DFT results

AM05 gives Ni6Ge2Si in P-62m a D(E) averaged from about 0.2 eV below to about 0.2 eV above EF of 0.359 states/eV per atom.
HISS+SOC gives Al4Pd2Sc3 in P-6, No. 174 a D(E) averaged from about 0.2 eV below to about 0.2 eV above EF of 0.236 states/eV per atom.
DFT-PBEsol gives CaIrPtSn4Sr in Amm2, No. 38 a D(E) averaged from about 0.2 eV below to about 0.2 eV above EF of 0.387 states/eV per atom.
DFT-HSE06 gives Be2Hf in P6/mmm, No. 191 (+1.5% [11-20] uniaxial strain) a D(E) averaged from about 0.2 eV below to about 0.2 eV above EF of 0.385 states/eV per atom, a mean magnitude of the group velocity on the Fermi surface of 6.978 10⁵ m/s, a strain energy per atom of 2.330 meV per atom and a uniaxial stress σ (positive in tension) of 3.639 GPa.
LAK predicts that AsPdYb in P-62m, No. 189 (remark: doubtful: the pseudopotential, basis or grid may have caused an error) has a D(E) averaged from about 0.2 eV below to about 0.2 eV above EF of 0.486 states/eV per atom.
DFT-PBEsol predicts that Mo4NbW2 in I4mm, No. 107 has a D(E) averaged from about 0.2 eV below to about 0.2 eV above EF of 0.469 states/eV per atom.
HISS gives Ag2Pd5Te in I4mm, No. 107 (+1.2% [001] uniaxial strain) a D(E) averaged from about 0.2 eV below to about 0.2 eV above EF of 0.224 states/eV per atom, a strain energy per atom of 0.661 meV per atom and a uniaxial stress σ (positive in tension) of 0.858 GPa.
DFT-r2SCAN predicts that CoTa7 in Pm-3, No. 200 (ε_biax = +0.75% in the (001) plane) has a D(E) averaged from about 0.2 eV below to about 0.2 eV above EF of 0.919 states/eV per atom, a strain energy per atom of 2.036 meV per atom and a half-trace of the in-plane stress tensor (compression negative) of 2.591 GPa.